## orthorhombic Fe3CoPtNi7 (Pmmm), +0.5% biaxial strain parallel to (001)
GGA-PBEsol results
lattice constant a: 3.547 Å
lattice constant b: 3.590 Å
lattice constant c: 10.47 Å
density: 10.36 g/cm³
mean distance to the nearest neighbour: 2.468 Å
shortest distance from Fe to its first shell of neighbours: 2.454 Å

## hexagonal Ti2WCu6 (P6/mmm)
GGA-PBEsol results
density of states within about 0.2 eV of the Fermi level: 0.362 states/eV per atom

## triclinic C6H11NSe5 (P1), 6 GPa
r²SCAN+D3(BJ)-ATM results
mean electron mass: 1.03 electron masses

## orthorhombic La4CoBiSb (Amm2)
PBEsol+DMFT results
calculated band gap: 0.0 eV